compound  space group  functional  remark  energy of formation [eV per atom]
tantalum niobium silicide TaNbSi2  R-3m  GGA-PBE  doubtful: it includes the strain energy of another functional's geometry  -0.13